Computed values

formula, symmetry, lab value, method, result
TiTaNb3Te2Se6, P63/mmc, -, DFT (PBEsol), calculated density 7.62 g/cm3; DOS at the Fermi level 0.27 per eV per atom
Ge2ON2, Pnma, -, r2SCAN meta-GGA, calculated density 4.71 g/cm3; energy relative to competing phases 518 meV atom⁻¹; E_coh 4.18 eV per atom
Y2PtSe4, Pbam, -, r2SCAN+rVV10, calculated density 6.95 g/cm3; energy relative to competing phases 43 meV atom⁻¹; E_coh 5.29 eV per atom
Gd2MoO5, I4/m, -, r2SCAN meta-GGA, calculated density 7.45 g/cm3; E_coh 6.56 eV per atom
Li14MgNi3N6, P31m, -, r2SCAN meta-GGA, calculated density 2.42 g/cm3; energy relative to competing phases 60 meV atom⁻¹; E_coh 3.18 eV per atom; DOS at the Fermi level 0.25 per eV per atom
zinc blende SiC, -, "density 3.17 g/cm³ (β, whiskers), cohesive energy 1185 kJ/mol (zinc blende)", r2SCAN+rVV10, calculated density 3.23 g/cm3; energy relative to competing phases -324 meV atom⁻¹; E_coh 6.59 eV per atom
BaLa5Ga3, P21/c, -, r2SCAN meta-GGA, calculated density 5.89 g/cm3; energy relative to competing phases 37 meV atom⁻¹; E_coh 3.81 eV per atom; DOS at the Fermi level 0.48 per eV per atom
MoO, C2/m, -, r2SCAN meta-GGA, calculated density 7.94 g/cm3; energy relative to competing phases 99 meV atom⁻¹; E_coh 5.72 eV per atom
Y3BiO6, P1, -, r2SCAN+rVV10, calculated density 6.21 g/cm3; energy relative to competing phases 33 meV atom⁻¹; E_coh 6.52 eV per atom
V3O4F2, Pmn21, -, r2SCAN+U, calculated density 4.46 g/cm3; energy relative to competing phases 16 meV atom⁻¹
W2NiCu, P-3, -, r2SCAN meta-GGA, calculated density 15.03 g/cm3; energy relative to competing phases 75 meV atom⁻¹; E_coh 6.07 eV per atom; DOS at the Fermi level 0.51 per eV per atom
Cs6MgTl6Sn6, R-3, -, r2SCAN meta-GGA, calculated density 5.78 g/cm3; energy relative to competing phases 25 meV atom⁻¹; E_coh 2.24 eV per atom